[B3LYP-D4/C-PCM] second transition state in the aqueous cleavage of the Sn-O bond of Sn(CH3)(OH)2-OSn(OH)2CH3 (a cluster model of a tin-oxo resist) by HF with H3O⁺, 3 further explicit waters, etchant at 1 mol/L, its parts already together, a path on which the metal first binds the new group; at this point: Sn-O breaks: d(Sn–O) for the bond to the leaving group = 2.876 Å, magnitude of the imaginary frequency ν‡ = 67 cm^-1
[B3LYP-D4/C-PCM] first activated complex in the rupture of the Sn-O bond of the SnO2 model cluster Sn(OH)3-OSn(OH)3 by the Cl⁻ anion in aqueous medium, 3 further explicit waters, etchant at 1 mol/L, a path on which the metal first binds the new group; at this point: Sn-Cl forms: d(Sn–O) for the bond to the leaving group = 2.144 Å, magnitude of the imaginary frequency ν‡ = 64 cm^-1, r(Sn–Cl, forming) = 3.378 Å, angle between the forming bond and the leaving-group bond = 62 degrees
[B3LYP-D4/C-PCM] first transition state in the aqueous cleavage of the Sn-O bond of Sn(OH)3-OZn(OH)(H2O)2 (a cluster model of an oxide of In, Ga, Zn or Sn, such as IGZO or ITO) by F⁻, 3 further explicit waters, etchant at 1 mol/L, a path on which the metal first binds the new group; at this point: Sn-F forms: d(Sn–O) for the bond to the leaving group = 2.094 Å, magnitude of the imaginary frequency ν‡ = 90 cm^-1, r(Sn–F, forming) = 3.030 Å, angle between the forming bond and the leaving-group bond = 77 degrees
[B3LYP-D4/C-PCM] transition state in the aqueous cleavage of the Sn-O bond of Sn(OH)3-OIn(OH)2(H2O) (a cluster model of an oxide of In, Ga, Zn or Sn, such as IGZO or ITO) by water, 3 further explicit waters, in pure water, hydrolysis; at this point: Sn-O breaks: d(Sn–O) for the bond to the leaving group = 3.276 Å, magnitude of the imaginary frequency ν‡ = 64 cm^-1
[B3LYP-D4/C-PCM] second saddle point on the path by which F⁻ cleaves the Sn–O bond of the SnO2 model compound Sn(OH)3-OSn(OH)3 in water, 2 further explicit waters, etchant at 1 mol/L, a path on which the metal first binds the new group; at this point: Sn-O breaks: d(Sn–O) for the bond to the leaving group = 3.277 Å, magnitude of the imaginary frequency ν‡ = 62 cm^-1
[B3LYP-D4/C-PCM] the first transition state in the aqueous cleavage of the Sn-O bond of Sn(CH3)(OH)2-OSn(OH)2CH3 (a cluster model of a tin-oxo resist) by HF, 3 further explicit waters, etchant at 1 mol/L, a path on which the metal first binds the new group; at this point: Sn-F forms: d(Sn–O) for the bond to the leaving group = 1.996 Å, magnitude of the imaginary frequency ν‡ = 61 cm^-1, r(Sn–F, forming) = 3.130 Å, angle between the forming bond and the leaving-group bond = 78 degrees
[B3LYP-D4/C-PCM] first transition state in the aqueous cleavage of the Sn-O bond of Sn(OH)3-OGa(OH)2(H2O) (a cluster model of an oxide of In, Ga, Zn or Sn, such as IGZO or ITO) by HF2⁻, 3 further explicit waters, etchant at 1 mol/L, a path on which the metal first binds the new group; at this point: Sn-F forms: d(Sn–O) for the bond to the leaving group = 2.127 Å, magnitude of the imaginary frequency ν‡ = 96 cm^-1, r(Sn–F, forming) = 2.948 Å, angle between the forming bond and the leaving-group bond = 85 degrees
[B3LYP-D4/C-PCM] first transition state for cleavage of the Sn–O bond in the SnO2 cluster model Sn(OH)3-OSn(OH)3 by H2PO4⁻ in aqueous solution, 3 further explicit waters, etchant at 1 mol/L, a path on which the metal first binds the new group; at this point: Sn-O forms: d(Sn–O) for the bond to the leaving group = 2.059 Å, magnitude of the imaginary frequency ν‡ = 64 cm^-1, r(Sn–O, forming) = 2.918 Å, angle between the forming bond and the leaving-group bond = 72 degrees
[ωB97X-D3(BJ)] gaseous Sn(OtBu)3⁺, singlet, cation of: tris(tert-butoxo)tin: center-to-ligand Sn-O separation = 1.894 Å, O-Sn-O bond angle = 120 degrees
[B3LYP-D4/C-PCM] first intermediate in the aqueous cleavage of the Sn-O bond of Sn(OH)3-OIn(OH)2(H2O) (a cluster model of an oxide of In, Ga, Zn or Sn, such as IGZO or ITO) by HF2⁻, 3 further explicit waters, etchant at 1 mol/L, a path on which the metal first binds the new group; at this point: with the bond whole and a new group other than water on the metal: d(Sn–O) for the bond to the leaving group = 2.151 Å, internuclear separation R(Sn–F) of the new bond = 2.047 Å, angle between the newly bound group and the leaving group at the reaction center = 173 degrees
[B3LYP-D4/C-PCM] first activated complex in the rupture of the Sn-O bond of the SnO2 model cluster Sn(OH)3-OSn(OH)3 by the F⁻ anion in aqueous medium, 2 further explicit waters, etchant at 1 mol/L, a path on which the metal first binds the new group; at this point: Sn-F forms and H transfer: d(Sn–O) for the bond to the leaving group = 2.159 Å, magnitude of the imaginary frequency ν‡ = 59 cm^-1, r(Sn–F, forming) = 3.124 Å, angle between the forming bond and the leaving-group bond = 78 degrees
[B3LYP-D4/C-PCM] first intermediate in the aqueous cleavage of the Sn-O bond of Sn(CH3)(OH)2-OSn(OH)2CH3 (a cluster model of a tin-oxo resist) by H3PO4, 3 further explicit waters, etchant at 1 mol/L, a path on which the metal first binds the new group; at this point: with the bond whole and a new group other than water on the metal: d(Sn–O) for the bond to the leaving group = 2.004 Å